Calculated properties

formula; symmetry; case; theory; remark; result
amorphous indium gallium zinc oxide with an atomic ratio of In:Ga:Zn = 1:1:2; -; "O atom (bonded to 1 Ga and 2 Zn; 3.96 Å from the defect) at an O vacancy holding one H (charge -1; as H on metal; the missing O was bonded to 1 In, 1 Ga and 2 Zn; nearest metals In at 1.7 Å, Zn at 2.1 Å, Zn at 2.2 Å, Ga at 2.6 Å and Ga at 3.5 Å)"; LAK on r2SCAN geometries; "such values missed their lab check; a learned potential made the glass; metals trap two of the electrons, and in HSE06 such forms are almost never as stable as charge +1"; ¹⁷O quadrupole coupling constant (C_Q) 4.77 MHz
monoclinic ZrO2; P21/c; Tc on Zr's site, charge -1, spin 1, about C1 symmetry, nucleus: Zr with 7 O at 2.05 to 2.27 Å, 3.18 Å from the atom with the most spin; hybrid DFT (HSE06); -; "spin density integrated over the atom's Voronoi cell 0.002 electrons; integrated s spin density inside the atomic PAW sphere 0.002 electrons"
IrAl; Pm3̄m; I bound to the Ir vacancy, I coordination: 8 Al + 6 Ir; DFT (r2SCAN); the real crystal is probably full of vacancies, unlike this ideal one; "shortest iodine-aluminum distance 2.74 Å; shortest iodine-iridium distance 3.02 Å; I–vacancy distance (vacancy on the nearest ideal Ir site) 0.00 Å"
aqueous cleavage of the Ge-Si bond of Ge(OH)-Si at a corner of a ten-atom cage cut from silicon and capped with H, as on a (111) face, with Si elsewhere (a cluster model of SiGe) by OH⁻; -; 3 additional explicit water molecules, 1 M etchant, associative mechanism; PBE0-D3(BJ)/SMD//B3LYP-D4; this method missed its lab check; "G_rel of the reactant complex (RC) at 25 °C, with the infinitely separated reactants set to zero 2.0 kJ mol⁻¹; activation free energy from the separated reactants to the first transition state (Ge–O bond formation) at 25 °C 65.0 kJ mol⁻¹; Gibbs free energy of the first intermediate (adduct) relative to the separated reactants at 25 °C 58.8 kJ mol⁻¹; Gibbs free energy change at 25 °C from the separated reactants to the second intermediate, with the bond broken and a new group bonded to the central atom 70.2 kJ mol⁻¹; ΔG(separated reactants → H-transfer TS3) at 25 °C 95.9 kJ mol⁻¹; relative Gibbs energy of the post-reaction complex (25 °C, separated reactants as zero) 24.2 kJ mol⁻¹"
process e⁻ + GeF(hmds)(g) → GeF(g) + hmds⁺(g, rearranged) + 2 e⁻; -; hmds: bis(trimethylsilyl)amido; r2SCAN-D4//ωB97X-D3(BJ); not checked against measurements; minimum energy thermochemically required for the reaction at 0 K 9.66 eV
(101) surface of α-cristobalite SiO₂ with 4.9 Q³ silanols/nm²; -; "band of the torsion of OH bonded to Ru (mixed with the torsion of OH bonded to Si; one mode per cell) at the reacting site after the step O-Ru(C5H5)* + H2O → O-Ru(OH)* + CpH (earlier: RuCp2 binds at O-H and loses Cp as CpH), 1.6 nm² per periodic cell"; rev-vdW-DF2; "not checked against measurements; the product may have lower forms; less sure, as it couples to atoms that were held"; absolute IR intensity A per cell (E-field perpendicular to the surface) 11 km/mol
NH₂/NH-terminated a-Si₃N₄ (4.3 NH₂ nm⁻², 4.3 NH nm⁻²); -; "etch step (*N)Si(OH)3 + H2O(g) → *NH + Si(OH)4(g) (H2O breaking the last Si-N back bond; once the site has reacted with 2 H2O), Si center with bond distances of 1.62, 1.64 and 1.64 Å to O and 1.75 Å to N before reaction, 1.75 Å bond cleaved, 1.16 nm² simulation cell"; HSE06-D3(BJ)//r2SCAN+rVV10; "r2SCAN+rVV10 missed its lab check on barriers; its edge-sharing tetrahedra may be unusually reactive; one patch of a glass that a learned potential made; one site of one small amorphous model; the surface is metastable, as it has a lower form"; activation energy from the adsorbed state 1.78 eV
O interstitial (O_i) near the interface, o-HfO₂(100) on a-SiO₂; -; 1.2 Å into the amorphous SiO2 from interface 1, bonded to 2 O at charge +2, bonded to 1 Hf + 1 Si at charge -2, Fermi level at the VBM of orthorhombic HfO2, against O2 molecules; DFT (r2SCAN); "one site in one model; not converged with the cell's size; not checked against measurements"; formation energy of the -2 charge state 4.16 eV
hydroxylated (001) surface of monoclinic HfO₂ with 7.6 bridging OH groups per nm²; -; band of the Mo-O stretch of O bonded to Mo (one mode per cell) at the reacting site after the step O-H* + O-MoO2Cl* → (O)2MoO2* + HCl (earlier: MoO2Cl2 binds at O-H and loses Cl as HCl), 1.1 nm² per periodic cell; r2SCAN+rVV10; the product may have lower forms; "average interatomic distance in the bonds that stretch 1.681 Å; Cartesian force constant of the bonded pair projected onto the bond axis 50.8 eV/Å²"
NiSi; Pnma; pair of substitutional arsenic (replacing silicon) and interstitial hydrogen atoms, MnP-type structure, 96-site supercell, separation 2.61 Å, 2 shared host neighbours, H with 3 Ni and 2 Si neighbours; DFT (r2SCAN); not checked against measurements; pair binding energy (positive when binding is favorable) -0.040 eV
HfZrO4; Pc; C on O's site next to Y on Zr's site, polar orthorhombic phase, Hf and Zr in alternate (001) planes, charge +2, spin 1/2, on the O site with 2 Hf and 2 Zr at a mean 2.19 Å, about C1 symmetry, nucleus: C with 2 O at 1.38 to 1.39 Å, 1 Hf at 2.26 Å and 2 Zr at 2.34 to 2.75 Å, part of the defect and with the most spin; hybrid DFT (HSE06); -; "¹³C isotropic hyperfine parameter a_iso 73.2 MHz; ¹³C anisotropic hyperfine parameter b (A∥ = a + 2b) 63.1 MHz; spin density integrated over the atom's Voronoi cell 0.564 electrons; integrated s spin density inside the atomic PAW sphere 0.021 electrons; local p-channel spin population (PAW-sphere projection) 0.314 electrons"
W; Im3̄m; randomly distributed substitutional Cl on W sites, concentration of 3.0 per 100 host sites; r2SCAN on PBEsol geometries; -; "approximate W share of the projected DOS at the Fermi level 99 %; approximate Cl share of the projected DOS at the Fermi level 1 %"
Ru(0001) (clean); -; "band of the C-H stretch of CH2 bonded to C and two Ru (the higher in wavenumber of 2 such; 2 modes per cell) at the reacting site after the step Et* → CH2=CH2* + H* (earlier: Et is adsorbed alone), 1.0 nm² per periodic cell"; rev-vdW-DF2; "not checked against measurements; the product may have lower forms"; absolute IR intensity A per cell (E-field perpendicular to the surface) 0.4 km/mol
decomposition of SiH₂Cl₂* into SiH₂Cl* and Cl* over Si-terminated C54 TiSi₂(111) with CH₃CH(CH₃)O preadsorbed at 4.4 × 10¹⁴ cm⁻²; -; slab cell with a surface area of 1.36 nm²; optB88-vdW//rev-vdW-DF2; "the same calculation in rev-vdW-DF2 missed its lab check on clean surfaces' barriers; the layer has a lower arrangement that the search missed; the surface itself rearranges; counts from the reactant's rearranged layer; the top may be too high, as its layer is in a higher form than the reactant's; the search may have missed a lower arrangement of the layer; getting through the layer probably has a higher barrier"; apparent activation energy relative to the gas-phase reactant 0.97 eV
an As dangling bond (backed by one As, one Ga and one In) with added S near the interface of Al2O3 on As-terminated In0.5Ga0.5As(001); -; 0.9 Å into the In0.5Ga0.5As from interface 1, the upper As-terminated (001) face of In0.5Ga0.5As against Al2O3; hybrid DFT (HSE06); "one site in one model; the site was built around H, so may be tight; a lower structure may be missing; the passivant also bonds to other atoms; not checked against measurements"; "passivation reaction energy (negative if exothermic) exchanging atoms with orthorhombic S8 (Fermi level at mid-gap of In0.5Ga0.5As) -0.96 eV; passivation reaction energy (negative if exothermic) from H2S, releasing H2 (Fermi level at mid-gap of In0.5Ga0.5As) -0.54 eV"
initially bare tetragonal SrTiO3(001), TiO2-ended, after adsorbing 5.0 HCl per nm²; -; 1.21 nm² cell; r2SCAN+rVV10; a rebuilt layer, which a real surface needn't reach; N_broken (back bonds, per cell) 6
the aqueous cleavage of the Y-O bond of YF2(H2O)-OY(OH)2(H2O) (a cluster model of Y2O3) by HF with H3O⁺; -; 3 further explicit waters, etchant at 1 mol/L, its parts already together, a path on which the metal first binds the new group; PBE0-D3(BJ)/SMD//B3LYP-D4; "this method missed its lab check; the metal has fewer neighbors than in many solids, so may react far more easily than its film; the metal may hold too few waters; ωB97M-V's barriers on metals are below measured ones; forms with a further bridge, which can be much lower, were left out"; "Gibbs free energy of activation ΔG‡ at 25 °C for the greatest climb from the reactants or any previously reached minimum 39.7 kJ mol⁻¹; log10 of the pseudo-first-order Eyring rate constant per bond in s⁻¹ at 25 °C and 1 mol/L preassociated etchant 5.8"
amorphous In-Zn oxide (In:Zn = 1:5); -; O atom (bonded to 2 In and 2 Zn at 1.97 to 2.33 Å), defect-free, quenched sample 6; HSE06 on r2SCAN geometries; "such values missed their lab check; a learned potential made the glass"; ¹⁷O quadrupole coupling constant (C_Q) 1.78 MHz
La-doped ferroelectric orthorhombic HfO₂ (Pca2_1, 12.5% of cation sites) with charge-compensating vacancies on 3.12% of the O sites and the dopants successively filling adjacent cation planes perpendicular to the a axis; -; σ = 0, Hf₂₈La₄O₆₂ simulation cell, monodomain, direction 1 = longest axis, direction 3 = +P defined from the fluorite structure; DFT (PBEsol); not checked against measurements; "elastic stiffness constant C11 338 GPa; elastic stiffness constant C22 361 GPa; elastic stiffness constant C33 356 GPa; elastic stiffness constant C23 128 GPa; elastic stiffness constant C13 115 GPa; elastic stiffness constant C12 141 GPa"
interstitial O in amorphous In-Ga-Zn-O with an In:Ga:Zn atomic ratio of 2:1:2; -; where the defect of charge 0 is a peroxide species, first O coordinated to Zn at 2.00 Å and In at 2.14 Å, second to Zn at 1.93 Å and In at 2.27 Å, EF at the bottom of the conduction band, with respect to 1/2 O₂; DFT (r2SCAN); "a learned potential made the glass; not checked against measurements, and a related check on crystals missed; one site in one model; includes a lasting rearrangement of the glass"; energy required to form the defect in charge state -2 0.03 eV
amorphous ternary oxide containing indium and zinc in a mole ratio of 1 to 2; -; Zn atom (bonded to 4 O at 1.91 to 2.01 Å), defect-free, melt-quenched sample 5; DFT (r2SCAN); "such values missed their lab check; a learned potential made the glass"; "QCC C_Q for Zn-67 -18.6 MHz; quadrupolar asymmetry 0.27"
first transition state in the aqueous cleavage of the B-O bond of B(OH)2-OSi(OH)3 (a cluster model of borosilicate glass) by HF2⁻; -; "2 further explicit waters, etchant at 1 mol/L, associative path; at this point: B-F forms"; ωB97M-V/SMD//B3LYP-D4; -; "WBI(B–O_leaving) 0.85; IAO partial charge of the central B 0.92 e; IAO charge on the leaving O -0.90 e; Wiberg bond order of the B–F bond being formed 0.29"
Al₂O₃ on (001)-oriented Si; -; "Si atom (bonded to 1 H at 1.54 Å, 1 O at 1.70 Å and 2 Si at 2.31 to 2.35 Å; bonded to the added H; 0.7 Å into the Si from the interface) at interstitial H (charge -1; 0.9 Å into the Si from the interface) in a stack"; HSE06 ΔSCF; "atoms' shifts narrowly missed their lab check; one small model of the interface; the frozen core made Si's shifts 12% too large in test molecules"; Si 2p binding energy minus its mean over interior atoms of the silicon without the defect 0.88 eV
a-Al₂O₃ with OH coverage of 7.2 nm⁻²; -; "O atom (bonded to C and Ti, and to Al of the surface; O-C 1.45 Å, O-Ti 1.95 Å, O-surface Al 1.84 Å) of intact adsorbed Ti(OiPr)4, adsorption density 0.45 nm⁻²"; r2SCAN on r2SCAN+rVV10 geometries; "one small patch, and a learned potential made the glass; the surface is metastable, as it has a lower form; a bond of the surface opens"; "Bader atomic charge q(O) in the electronic ground state -1.29 e; O Bader charge (core-hole state, incl. hole charge) -0.77 e; ΔN_Bader of the adsorbate (core-hole state minus ground state, overestimates charge transfer) 0.14"
reaction in which HO₂⁻ in water oxidizes the silicon–silicon bond of the Si model cluster Si(SiH₃)F₂-SiH₃; -; 1 M etchant, +4 explicit H2O, multi-step oxidation; ωB97M-V/C-PCM//B3LYP-D4; "this method missed its lab check; the change with temperature is unreliable; a deeper minimum may come first, from which it would be higher"; common logarithm of the transition-state theory (TST) rate per bond per second in 1 molar etchant at 80 °C 7.6
gaseous Ge(allyl)Me3; -; name: (allyl)trimethylgermane; CCSD(T)//ωB97X-D3(BJ); not checked against measurements; "vertical ionization potential 8.91 eV; adiabatic ionization potential 8.13 eV"
amorphous In-Ga-Zn oxide (In:Ga:Zn = 2:1:3); -; hydroxyl's O at interstitial H (charge +1); r2SCAN with a full core hole; "such values missed their lab check; a learned potential made the glass; some sites include a lasting rearrangement of the glass"; "photon energy at which the O K-edge absorption cross-section rises to 0.25 Mb (mean of the 5 sites where the absorber is bonded to 1 In, 1 Ga and 1 Zn, 1 eV broadening, calibrated on the experimental ZnO peak) 533.56 eV; mean O K-edge absorption threshold energy over the 5 sites coordinated to 1 In and 2 Zn (defined at 0.25 Mb, 1 eV broadening, energy axis calibrated on the measured ZnO peak) 533.38 eV; 5-site average of the K-shell photoabsorption threshold Eth of O in 3-fold Zn coordination (0.25 Mb crossing, 1 eV smearing, calibrated to the experimental ZnO peak position) 533.80 eV; spectral center of mass of the oxygen K-edge XAS within 528–548 eV, after 1 eV broadening and alignment to the measured ZnO peak, mean over 29 sites 539.36 eV; min E_centroid across 29 sites for O K-edge XAS (528–548 eV, 1 eV broadening, calibrated on the measured ZnO peak) 538.88 eV; center of gravity of the O K-edge absorption spectrum between 528 and 548 eV (broadened by 1 eV, calibrated against the measured peak of ZnO, highest of 29 sites) 539.85 eV"
polar o-Hf₀.₅Zr₀.₅O₂ co-doped with cation-site Gd (12.5%) and anion-site F (6.25%); -; cell and ions relaxed to zero stress, single Hf₁₄Zr₁₄Gd₄O₆₀F₄ SQS cell, single-domain state, 1 along the long axis, 3 along P measured from the fluorite phase; r2SCAN+rVV10; not checked against measurements; "piezoelectric coefficient e33 -1.43 C/m²; piezoelectric coefficient e31 -1.28 C/m²; piezoelectric coefficient e32 -1.41 C/m²; piezoelectric coefficient e15 -0.17 C/m²; piezoelectric coefficient e24 0.65 C/m²"
amorphous In-Ga-Zn oxide (In:Ga:Zn = 3:2:1); -; "In atom (bonded to 5 O; 3.56 Å from the defect) at an O vacancy (charge +2; the missing O was bonded to 4 In; nearest metals In at 2.3 Å, In at 2.4 Å, In at 2.6 Å, In at 2.7 Å and Ga at 3.3 Å)"; DFT (r2SCAN); "such values missed their lab check, which had only other elements; a learned potential made the glass; the structure isn't a minimum in HSE06"; "¹¹⁵In quadrupolar coupling constant C_Q -196 MHz; quadrupolar asymmetry 0.47"
a shorted capacitor of polar (Pca21) Hf0.5Zr0.5O2 (001) between Ni(001) electrodes; -; 10 cation planes thick, ordered alloy, fcc Ni strained to fit the film, abrupt single-domain model, polarization counted from cubic fluorite, at the interface that the polarization points toward; r2SCAN+rVV10; not checked against measurements; "density of atomic contacts across the interface between film-side Zr and electrode-side Ni 20.8 per nm²; shortest distance from a film zirconium atom to an electrode nickel atom 2.57 Å; average Zr(film)–Ni(electrode) contact distance 3.13 Å"
unmodified NiAl (110) surface; -; ordered monolayer of the carboxylic acid C12H25NO2 (R-COOH → RCOO* + ½ H2, R = 11-aminoundecyl), surface density 3.46 molecules per nm², 2 in each cell; rev-vdW-DF2; -; "gauche defect count of the molecular tails 0 per cell; mean number of surface anchoring bonds 2 per molecule; mean bond length between adsorbate O and surface Al 1.91 Å"
monolayer InS isostructural with GaSe, on a monolayer of polar Ga₂Se₃ isostructural with α-In₂Se₃; -; (1×1)/(1×1) cell, polar layer strained to fit, dipole directed at the GaSe-type InS on the fourfold-metal side; rev-vdW-DF2; not checked against measurements; electrostatic potential jump across the slab, top minus bottom vacuum 0.980 V